r²SCAN+rVV10 run on TlCuTe (P4/nmm) finished: cell volume per atom = 25.7 Å³ per atom
TPSS run on Pb₃As₄ (P4̄3m) finished: cell volume per atom = 30.3 Å³ per atom
PET-OMAD-S (machine-learned potential) run on InGa2Al2N5 (Imm2) finished: cell volume per atom = 11.7 Å³ per atom
MACE-MPA-0 (machine-learned potential) run on MgSc₂HfO₆ (R3̄) finished: cell volume per atom = 12.5 Å³ per atom
r²SCAN+D3(BJ) run on C₅P₄ (R3c), pressurized to 0.5 GPa finished: cell volume per atom = 20.3 Å³ per atom
GGA-PBEsol run on MgCdZnS₃ (R3m), uniaxial strain ∥ [112̄0]: +1% finished: cell volume per atom = 22.2 Å³ per atom
PET-OMat-S (machine-learned potential) run on HfZr₄TiN₆ (P4mm) finished: cell volume per atom = 11.7 Å³ per atom
GGA-PBEsol run on AgAlSnS4 (I-4), +0.8% biaxial strain in the (001) plane finished: cell volume per atom = 23.3 Å³ per atom
r²SCAN+D3(BJ) run on TaW₂MoSi₈ (Pmmm) finished: cell volume per atom = 13.4 Å³ per atom
rev-vdW-DF2 run on Ru₂IrAg (Pmmm) finished: cell volume per atom = 14.6 Å³ per atom
DFT-LDA run on Cd₂Sn₂As₂BiSb (C2), uniaxial strain ∥ [100]: +2.4% finished: cell volume per atom = 30.9 Å³ per atom
vdW-DF3-opt2 run on HfSnS₂Se₂ (Cm) finished: cell volume per atom = 24.4 Å³ per atom